First-principles data

Calculations on a freestanding sheet of monoclinic S4SnW (#12) (number of layers: 4) with rev-vdW-DF2 yield a density of states within about 0.2 eV of the Fermi level of 0.348 states/eV per atom.